Computed values

- Cu_4 cluster supported on bare rutile TiO2(110), adsorbed without reacting with the surface: r2SCAN+rVV10 (remark: this method missed its lab check; depends on the slab's thickness) energy of the heaped or upright form less the flat-lying form 0.14 eV
- C49 HfSi2 (Cmcm): TASK (remark: not checked against measurements) S_F, summed over both spins 13.2 Å⁻², average Fermi velocity 7.74 ×10⁵ m/s, g(E_F), electronic density of states per atom at the Fermi level 0.186 states/(eV atom)
- monoclinic hafnium oxide (P21/c, monoclinic), niobium-vacancy pair (Nb_Hf–Vac_O), O site in a shell of 4 Hf, mean radius 2.20 Å, charge states -2 and -3 with net moments of 1 μB and 2 μB respectively, the -3 state being metastable: HSE06 hybrid DFT (remark: one charge would lose its carrier to a band; such values missed their lab check) Franck–Condon relaxation energy in charge state -2 after a vertical transition from charge state -3 0.82 eV, electron–phonon coupling strength (Huang–Rhys factor) in charge state -2, from the geometry of charge state -3 23, effective phonon energy at charge -2, -2/-3 configuration coordinate 27 meV, effective phonon energy at charge -3, -2/-3 configuration coordinate 26 meV
- indium gallium zinc oxide (R3m, rhombohedral), beryllium-on-gallium substitution: r2SCAN with HSE06 band edges + a polaron self-interaction correction (remark: the host's gap may be too narrow; the carriers probably lie mostly on the host's atoms; this method missed its lab check) transition level ε(0/−) measured from the VBM 1.49 eV, transition level ε(0/−) measured down from the CBM 1.53 eV
- aqueous conversion of [Ta(C4H5NO4)(OH)3] (distorted octahedral, singlet, ligand bound by 1 amine N and 2 carboxyl O) to [Ta(C4H6NO4)(OH)4(H2O)] (octahedral, singlet, ligand bound by 1 carboxyl O, protonated at amine N), balanced by liquid water; ligand, in any protonation state: L-aspartate: r2SCAN-D4/SMD//B3LYP-D4 with no outer waters (remark: not checked against measurements) standard Gibbs energy change (ΔG°, 25 °C) 10.6 kJ mol⁻¹
- RuH2(PF3)2(a) → RuH2(PF3)(a) + PF3(a) on the ruthenium (0001) surface: rev-vdW-DF2 (remark: this method missed its lab check; a ligand is bound by another atom than usual; an earlier saddle may be higher) activation energy (E_a) relative to the adsorbed reactant state 0.45 eV
- O2* → 2 O* on CH2CHCH2-precovered Ir(111) (1.9 CH2CHCH2/nm²), simulation cell of 1.03 nm² in the surface plane: harmonic transition-state theory on RPBE//rev-vdW-DF2 log₁₀ of the forward rate constant k_f (s⁻¹) at 200 °C 12.0, log₁₀ of the forward rate constant k_f (s⁻¹) at 300 °C 12.2, log₁₀ of the forward rate constant k_f (s⁻¹) at 400 °C 12.3, log₁₀(k_−1/s⁻¹), reverse step, per site with θ = 1 for each reacting adsorbate, T = 300 °C -5.2
- Ge substituting for N in free-standing single-layer h-BN: HSE06 hybrid DFT (remark: depends on the cell's size; not checked against measurements) formation energy when neutral (from diamond-structure Ge and N2 gas) 7.95 eV